Computed values

formula, case, functional, remark, E_pot relative to the resting slab plus the isolated projectile [eV]
"initially bare Si(100), with buckled dimers (p(2×2)), after adding 13.5 Cl per nm²", "one impact of a neutral 25 eV Ar atom, incident along the normal, on a line that passes 1.76 Å from Cl 2.7 Å below the top and 1.50 Å from Si 7.7 Å below the top, slab at 0 K, at the moment of the greatest force on the projectile", RPBE on r²SCAN geometries, "not checked against measurements; one trajectory, not a mean", 14.23
bare Mo(110) surface, "one impact of a neutral 5 eV F atom, 0 K slab, normal-incidence trajectory whose line lies 0.87 Å from one Mo at the top and 0.84 Å from another Mo 2.1 Å under the top, taken at the projectile's force maximum", r2SCAN meta-GGA, "not checked against measurements; one trajectory, not a mean", 1.70
bare monoclinic HfO2(-111), "one impact of a neutral 25 eV Ar atom, incident at 30° from the normal, on a line that passes 1.97 Å from O 1.0 Å below the top and 0.48 Å from Hf 1.5 Å below the top, slab at 0 K, at the moment of the greatest force on the projectile", r2SCAN meta-GGA, "not checked against measurements; one trajectory, not a mean", 17.48
bare amorphous InGaZnO4, "one impact of a neutral 15 eV Ar atom, incident along the normal, aimed at a point 0.1 Å from the middle of the widest gap between the top atoms, on a line that passes 1.13 Å from O 1.8 Å below the top and 1.83 Å from Zn 2.4 Å below the top, slab at 0 K, at the moment of the greatest force on the projectile", PBEsol on r²SCAN geometries, "not checked against measurements; one trajectory, not a mean; a learned potential made the glass", 3.34
"F-bearing amorphous Al₂O₃, rearranged", "one impact of a neutral 35 eV Ar atom, vertical incidence, aimed 0.1 Å from the highest Al, line passing 0.84 Å from an F at z = +1.3 Å and 0.10 Å from an Al at z = 0 (z up from the top), slab 0 K, at the projectile's peak force", PBEsol on r²SCAN geometries, "not checked against measurements; one trajectory, not a mean; a learned potential made the glass", 8.40
"F-bearing amorphous SiO₂, rearranged", "one impact of a neutral 5 eV O atom, normal incidence, impact line 0.56 Å from a F atom 1.4 Å below the top and 0.92 Å from a Si atom 2.3 Å below the top, slab at 0 K, at peak force on the projectile", PBEsol on r²SCAN geometries, "not checked against measurements; one trajectory, not a mean; a learned potential made the glass", 2.58
reconstructed β-Si₃N₄(0001) without any termination, "one impact of a neutral 15 eV Ar atom, normal incidence, impact line 1.78 Å from a N atom 0.8 Å below the top and 0.46 Å from a Si atom 1.9 Å below the top, slab at 0 K, at peak force on the projectile", RPBE on r²SCAN geometries, "not checked against measurements; one trajectory, not a mean", 10.00
clean Si₀.₅Ge₀.₅(100) with the p(2×2) buckled-dimer reconstruction, "one impact of a neutral 50 eV Ar atom, incident at 55° from the normal, on a line that passes 1.65 Å from Ge at the top and 1.99 Å from Ge 1.5 Å below the top, slab at 0 K, at the moment of the greatest force on the projectile", r2SCAN meta-GGA, "not checked against measurements; one trajectory, not a mean", 10.73
MoS₂ in the monolayer limit, "one impact of a neutral 25 eV N atom, normal incidence, aim line 1.44 Å off one topmost S and 1.89 Å off a second topmost S, 0 K, frame of greatest force on the projectile", r²SCAN+rVV10 on r²SCAN geometries, "not checked against measurements; one trajectory, not a mean", 3.43
"Ge(100)-(2×1), with one Cl on each dimer atom", "one impact of a neutral 25 eV Ar atom, incident along the normal, on a line that passes 0.90 Å from Cl 2.0 Å above the top and 0.65 Å from Ge at the top, slab at 0 K, at the moment of the greatest force on the projectile", r²SCAN+rVV10 on r²SCAN geometries, "not checked against measurements; one trajectory, not a mean", 10.12
bare TiN(100), "one impact of a neutral 15 eV Ar atom, incident along the normal, aimed at a point 0.1 Å from the middle of the widest gap between the top atoms, on a line that passes 1.40 Å from N at the top and 1.58 Å from N at the top, slab at 0 K, at the moment of the greatest force on the projectile", PBEsol on r²SCAN geometries, "not checked against measurements; one trajectory, not a mean", 8.60
bare W(110) surface, "one impact of a neutral 25 eV Ne atom, 0° off normal, aimed 0.1 Å from the uppermost W, initial line of flight 0.10 Å from top W and 1.48 Å from W at depth 2.1 Å, T_sub = 0 K, at the time step with the largest force on the projectile", PBEsol on r²SCAN geometries, "not checked against measurements; one trajectory, not a mean", 22.15
freestanding 1LG, "one impact of a neutral 25 eV Xe atom, normal incidence, aim line 1.10 Å off one topmost C and 1.11 Å off a second topmost C, 0 K, frame of greatest force on the projectile", PBEsol on r²SCAN geometries, "not checked against measurements; one trajectory, not a mean", 8.88
WS₂ in the monolayer limit, "one impact of a neutral 5 eV H atom, normal incidence, impact line 0.49 Å from a top S atom and 1.42 Å from a W atom 1.6 Å below the top, slab at 0 K, at peak force on the projectile", RPBE on r²SCAN geometries, "not checked against measurements; one trajectory, not a mean", 3.75